First-principles data

HCl on GaN(0001) where there are three F to every four outermost Ga atoms, coverage 0.95 per nm², intact | ωB97M-V//r²SCAN+rVV10 (remark: not checked against measurements; the slab has an unscreened polarization field; at best metastable, as a reacted form is lower in r2SCAN+rVV10) | adsorption energy, defined as E(adsorbate/surface) − E(surface) − E(free adsorbate): -0.17 eV
gas-phase ion-pair formation e⁻ + GeH(OMe) → Ge(OMe)⁺ + H⁻ + e⁻ | CCSD(T)//ωB97X-D3(BJ) (remark: not checked against measurements) | thermodynamic energy threshold E_thr at 0 K: 8.67 eV
hexagonal TaN (tantalum(III) nitride) (P-6m2), isolated [0001] wire in vacuum, 0.44 nm in diameter,, 4 atoms per repeat, as Ta2N2 | r2SCAN (remark: magnetic here, unlike the bulk, perhaps spuriously) | largest local magnetic moment on any atom: 0.58 Bohr magnetons | min. on-site moment μ_min (negative if antiparallel to μ_max): -0.23 Bohr magnetons | net total of the atom-resolved magnetic moments (4-atom cell): 0.36 Bohr magnetons
process e⁻ + AlH(OH) → AlH + OH⁻ (dissociative attachment, gas phase) | CCSD(T)//ωB97X-D3(BJ) (remark: not checked against measurements) | thermodynamic energy threshold E_thr at 0 K: 2.24 eV